First-principles data

crystal  case  functional  remark  standard deviation over samples of the formation energy at the most stable site, charge +1 [eV]  standard deviation σ over samples of the formation energy E_f(q = -1) at each sample's most stable site, with q = -1 limited to hydride geometries [eV]
interstitial H in non-crystalline In-Ti oxide of metal ratio In:Ti = 5:1  EF − E_CBM = 0, Δμ = 0 with respect to ½H2  DD-PBE0  a learned potential made the glass; not checked against measurements; single trapped electrons weren't searched, and may be lower in hybrids  0.21  0.13